Simulation summary

| Formula | Space group | System | Functional | Remark | Result |
|---|---|---|---|---|---|
| trigonal Pd2Al3 | P-3m1 | suspended (11-20)-oriented film, 0.42 nm in thickness,, 2-layer slab at 300 K, current in the [1-100] direction | r²SCAN | not checked against measurements | ballistic conductance per width (Fermi level shifted by -0.2 eV) 5.40 G₀/nm; ballistic conductance per width (Fermi level shifted by -0.1 eV) 5.69 G₀/nm; ballistic conductance per width (Fermi level shifted by +0.1 eV) 4.59 G₀/nm; ballistic conductance per width (Fermi level shifted by +0.2 eV) 3.96 G₀/nm |
| orthorhombic titanium disilicide | Fddd | suspended (111)-oriented film, 3.1 nm in thickness,, cell axes a, b, c in order of increasing length, atomic layers: 50, termination: Si on both faces, unrelaxed outermost Si–Si interlayer spacing: 0.28 Å, temperature: 300 K, transport direction: [10-1] | r²SCAN | not checked against measurements; partly reconstructed from the ideal cut | ballistic conductance per width 17.7 G₀/nm; ballistic conductance per cross-sectional area 0.442 ×10¹⁵ S/m²; ratio to the bulk's ballistic conductance per area 0.758; ratio to the bulk's conductivity (at the same constant relaxation time) 0.503 |
| tetragonal niobium arsenide | I4_1md | suspended (100)-oriented film, 1.73 nm in thickness,, 10-layer slab at 300 K, current in the [010] direction | PBEsol + non-self-consistent spin-orbit coupling on rescaled r2SCAN geometries | not checked against measurements; functionals differ widely on its moments; very sensitive to the Fermi level | ballistic conductance per width 3.97 G₀/nm; ballistic conductance per cross-sectional area 0.179 ×10¹⁵ S/m²; ratio to the bulk's ballistic conductance per area 3.85; ratio to the bulk's conductivity (at the same constant relaxation time) 1.53 |